Computed values

Within PBEsol, CdPb4SeTe4 in I4/mmm, No. 139 is found to have a C33 of 120.6 GPa, a C44 of 12.86 GPa, a median energy of optical excitations of 1.954 eV, a Poisson's ratio from the Hill-averaged bulk and shear moduli of 0.265, a longitudinal wave speed c_L in a polycrystal of 3.078 km/s and a polycrystalline transverse sound velocity of 1.741 km/s.

Within r²SCAN, SnV6Ta4Si in P-3m1, No. 164 is found to have a density ρ of 10.62 g/cm³, an average distance from each atom to its closest neighbor of 2.605 angstrom, an a of 4.988 angstrom, a unit cell dimension c of 8.537 angstrom and an average distance from the Sn site to its 12 nearest neighbors of 2.806 angstrom.

Within SG4, Hg2SiTe4 in I-42m, No. 121 is found to have a reciprocal of the direction-averaged inverse hole effective mass of 0.157 m0, a Voigt–Reuss–Hill shear modulus of 12.27 GPa, a modulus of elasticity (Hill average) of 31.51 GPa, a C11 of 40.11 GPa and a C12 of 12.81 GPa.

CdAgCsTe2 in I-4m2, No. 119 was studied in PBEsol, where its volume equals 32.2 Å^3/atom.

Within r²SCAN, Li2GaMnSe4 in P2/m is found to have an average distance from the Ga site to its 6 nearest neighbors of 2.595 angstrom.

Within PBEsol, CsIBr in Cm, No. 8 (remark: doubtful) is found to have a reciprocal of the direction-averaged inverse hole effective mass of 0.378 m0.

Within vdW-DF-C09, Al6GaP4As3 in R3m, No. 160 (remark: doubtful: it includes the strain energy of another functional's geometry) is found to have an E_f of -0.51 eV/atom.

Within HSE06, ZnPbMg2S4 in P3m1, No. 156 (lattice parameters set to Mg2HgZnS4 values) is found to have a m_e* of 0.63 m0.

Ga2Au4FeMn in P4/mmm, No. 123 was studied in PBEsol, where its calculated VBM–CBM gap equals 0.00 eV.

Within PBEsol, NiMn2Fe in P2/m, No. 10 (remark: doubtful) is found to have a density ρ of 8.775 g/cm³, an average distance from each atom to its closest neighbor of 2.462 angstrom, an a of 4.265 angstrom, a b of 2.471 angstrom, a unit cell dimension c of 4.277 angstrom and a cell angle beta (conventional cell) of 109.6 deg.

Within LDA, CdCa3O4 in Pmmm, No. 47 is found to have a calculated VBM–CBM gap of 2.11 eV.

Within r²SCAN, AuRbC2 in P4/mmm, No. 123 is found to have a Voigt–Reuss–Hill shear modulus of 16.96 GPa, a modulus of elasticity (Hill average) of 44.00 GPa, a C11 of 26.35 GPa, a C12 of 15.41 GPa and a C13 of 0.55 GPa.